With optB88-vdW//rev-vdW-DF2, we obtain for the fragmentation of adsorbed SiH3CH3 into adsorbed SiH2CH3 and one hydrogen adatom on the Si-terminated (111) face of C54 TiSi2 precovered with bromine at an areal density of 8.8 atoms/nm² (1.36 nm² cell) (remark: the same calculation in rev-vdW-DF2 missed its lab check on clean surfaces' barriers; the layer has a lower arrangement that the search missed; the surface itself rearranges; the search may have missed a lower arrangement of the layer; may include a further rebuilding of the surface; the layer is metastable) an ETS relative to the gas-phase reactant of 0.70 eV.
Calculations on the formation of SiH2I* and I* from SiH2I2* on the Ni/Si-terminated NiSi(111) slab with Ni preadsorbed at an areal density of 7.8 nm⁻² (1.16 nm² cell) with RPBE//rev-vdW-DF2 (remark: the path may rise further; only an estimate, as no saddle converged; further bonds break past the saddle) yield an ETS relative to the gas-phase reactant of -2.42 eV.
With RPBE//rev-vdW-DF2, we obtain for *MoO2F2 → *MoOF2 + *O on Mo(110) predosed with silicon to 10.7 atoms nm⁻² (1.12 nm² cell) (remark: the barrier may be too high, as the path starts above the reactants' lowest state) an ETS relative to the gas-phase reactant of -0.01 eV.
Calculations on the reaction H2O* → OH* + H* on Rh(211) precovered with 1.7 (Cp) per nm² (1.78 nm² cell) with RPBE//rev-vdW-DF2 (remark: the search may have missed a lower arrangement of the layer; any barrier to entering the layer is left out) yield an ETS relative to the gas-phase reactant of 0.65 eV.
With RPBE//rev-vdW-DF2, we obtain for Cl loss from adsorbed SiCl2 to give SiCl* and Cl* on the Co/Si termination of CoSi(100) after preadsorption of 10.2 O atoms nm⁻² (1.17 nm² cell) (remark: the saddle has no imaginary mode on a rigid slab; the surface itself rearranges; counts from the reactant's rearranged layer; may include a further rebuilding of the surface; any barrier to entering the layer is left out; the top lies below the separated reactants or products) an ETS relative to the gas-phase reactant of -1.19 eV.
With RPBE//rev-vdW-DF2, we obtain for the reaction Ir(CH2CHCH2)3* → Ir(CH2CHCH2)2(CH2CCH2)* + H* on Ir(111) precovered with 3.7 NH per nm² (1.61 nm² cell) (remark: counts from the reactant's rearranged layer; the top may be too high, as its layer is in a higher form than the reactant's; the search may have missed a lower arrangement of the layer; the barrier may be too low, as DFT didn't follow the whole path; any barrier to entering the layer is left out) an ETS relative to the gas-phase reactant of 1.57 eV.
With rev-vdW-DF2, we obtain for the reaction Ru(C2H5)Cp(CO)2* → RuCp(CO)2* + C2H5* on Ru(0001) precovered with 5.0 C2H5 per nm² (1.59 nm² cell) (remark: this method missed its lab check on clean surfaces' barriers; the layer rearranges into a higher form than its reference, and a lower one may exist; the search may have missed a lower arrangement of the layer; any barrier to entering the layer is left out) an ETS relative to the gas-phase reactant of -0.33 eV.
With RPBE//rev-vdW-DF2, we obtain for adsorbed Nb(CH3)3Cl2 splitting into adsorbed Nb(CH3)2Cl2 and adsorbed CH3 on the Si-terminated (10-12) facet of NbSi2, precovered with 3.3 N(CH3)2 nm⁻² (1.53 nm² cell) (remark: the layer rearranges into a higher form than its reference, and a lower one may exist; the search may have missed a lower arrangement of the layer) an ETS relative to the gas-phase reactant of 2.21 eV and a transition-state energy relative to that on the clean surface, both referenced to the gas phase of 1.65 eV.
With r2SCAN+rVV10//rev-vdW-DF2, we obtain for the reaction Mo((CH3)3CN)2(N(CH3)2)2* → Mo((CH3)3CN)2(N(CH3)2)* + N(CH3)2* on Si-terminated tetragonal MoSi2(112) precovered with 4.8 Cl per nm² (1.65 nm² cell) (remark: the same calculation in rev-vdW-DF2 missed its lab check on clean surfaces' barriers; the surface itself rearranges; the layer rearranges into a higher form than its reference, and a lower one may exist; any barrier to entering the layer is left out) an ETS relative to the gas-phase reactant of -0.98 eV.
Calculations on the reaction SiH3N(CH3)2* → N(CH3)2* + SiH3* on Si-terminated CoSi2(111) precovered with 3.4 (EtCp) per nm² (1.49 nm² cell) with RPBE//rev-vdW-DF2 (remark: the layer has a lower arrangement that the search missed) yield an ETS relative to the gas-phase reactant of 2.93 eV.